Simulation summary

## amorphous oxide with a metal composition of In:Ga:Zn = 3:1:1, O atom (bonded to 2 In and 1 Ga; 3.44 Å from the defect) at interstitial H (charge +1; as a hydroxyl; nearest metals Zn at 2.4 Å, In at 2.6 Å, In at 2.7 Å, In at 2.8 Å and In at 3.4 Å)
LAK on r²SCAN geometries results
remark: such values missed their lab check; a learned potential made the glass
NQCC C_Q for ¹⁷O: 4.26 MHz

## a-InGaZnO4 (low density, 5.24 g/cc), O atom (bonded to 2 Ga and 1 Zn; 3.08 Å from the defect) at interstitial H (charge +1; as a hydroxyl; nearest metals Zn at 2.5 Å, Zn at 2.6 Å, Ga at 3.3 Å, Zn at 3.4 Å and In at 3.4 Å)
HSE06 on r²SCAN geometries results
remark: such values missed their lab check; a learned potential made the glass; includes a lasting rearrangement of the glass
NQCC C_Q for ¹⁷O: 5.92 MHz